Simulation summary

At the CCSD(T)//ωB97X-D3(BJ) level, the gas-phase dissociative ionization e⁻ + FeBr2 → FeBr⁺ + Br + 2 e⁻ (remark: not checked against measurements) shows a thermochemical threshold E_th(0 K) of 11.96 eV.

At the B2GP-PLYP-D3(BJ)//ωB97X-D3(BJ) level, the ionizing electron–ZnCl2(NH3) collision in the gas phase that yields the ZnCl2 cation, a neutral NH3 fragment and 2 free electrons (remark: not checked against measurements) shows a thermochemical threshold E_th(0 K) of 12.55 eV.

At the B2GP-PLYP-D3(BJ)//ωB97X-D3(BJ) level, the H-loss channel forming As(NH2)⁻ in DEA to gaseous AsH(NH2) (remark: not checked against measurements) shows a thermochemical threshold E_th(0 K) of 2.17 eV.

According to ωB97M-V//ωB97X-D3(BJ), the gas-phase dissociative ionization e⁻ + InMe(tBu) → InMe⁺ + tBu + 2 e⁻ (remark: not checked against measurements) has a thermochemical threshold E_th(0 K) of 8.05 eV.

At the CCSD(T)//ωB97X-D3(BJ) level, the gas-phase dissociative electron attachment e⁻ + AlCl2(NHMe) → AlCl(NHMe) + Cl⁻ (remark: not checked against measurements) shows a thermochemical threshold E_th(0 K) of 1.58 eV.

According to B2GP-PLYP-D3(BJ)//ωB97X-D3(BJ), the gas-phase dissociative ionization e⁻ + MeNHNH2 → NH2NHCH2⁺ + H + 2 e⁻ (parent molecule: methylhydrazine) (remark: this method's mean absolute error is over its lab check's limit) has a thermochemical threshold E_th(0 K) of 9.76 eV.

According to PBE0-D3(BJ)//ωB97X-D3(BJ), the gas-phase ion-pair formation e⁻ + GeH2Br → GeH2⁺ (as loosely held pieces) + Br⁻ + e⁻ (remark: not checked against measurements) has a thermochemical threshold E_th(0 K) of 8.14 eV.

According to CCSD(T)//ωB97X-D3(BJ), the CClI + Br⁺ + 2e⁻ channel in the electron ionization of gas-phase CClBrI (remark: not checked against measurements) has a thermochemical threshold E_th(0 K) of 13.94 eV.

According to B2GP-PLYP-D3(BJ)//ωB97X-D3(BJ), the reaction SnH3Br(g) + e⁻ → SnH2Br⁺(g) + H(g) + 2e⁻ (remark: not checked against measurements) has a thermochemical threshold E_th(0 K) of 10.73 eV.

At the B2GP-PLYP-D3(BJ)//ωB97X-D3(BJ) level, the gas-phase dissociative ionization e⁻ + Si(OH)3(OEt) → Si(OH)3 + OEt⁺ (rearranged) + 2 e⁻ (remark: not checked against measurements) shows a thermochemical threshold E_th(0 K) of 11.57 eV.

According to B2GP-PLYP-D3(BJ)//ωB97X-D3(BJ), the gas-phase dissociative electron attachment e⁻ + AlCl(OSiMe3) → Al(OSiMe3) + Cl⁻ (remark: not checked against measurements) has a thermochemical threshold E_th(0 K) of -0.52 eV.

At the CCSD(T)//ωB97X-D3(BJ) level, the electron-induced dipolar dissociation of gaseous ReI4 into I⁻ and ReI3⁺ (remark: not checked against measurements) shows a thermochemical threshold E_th(0 K) of 6.74 eV.

At the PBE0-D3(BJ)//ωB97X-D3(BJ) level, the gas-phase ion-pair formation e⁻ + TeCl(SMe) → Te(SMe)⁺ + Cl⁻ + e⁻ (remark: not checked against measurements; a ground state's spin is unsure) shows a thermochemical threshold E_th(0 K) of 7.25 eV.

At the ωB97M-V//ωB97X-D3(BJ) level, the reaction ZnCl(O2CH)(g) + e⁻ → Zn(O2CH)⁺(g) + Cl(g) + 2e⁻ (remark: not checked against measurements) shows a thermochemical threshold E_th(0 K) of 12.66 eV.

According to CCSD(T)//ωB97X-D3(BJ), the gas-phase dissociative ionization e⁻ + GeH3(NMe2) → GeH3⁺ + NMe2 + 2 e⁻ (remark: not checked against measurements) has a thermochemical threshold E_th(0 K) of 11.06 eV.

According to B2GP-PLYP-D3(BJ)//ωB97X-D3(BJ), the gas-phase dissociative electron attachment e⁻ + ZnMe2(SMe2) → ZnMe(SMe2)⁻ (as loosely held pieces) + CH3 (remark: not checked against measurements) has a thermochemical threshold E_th(0 K) of 2.31 eV.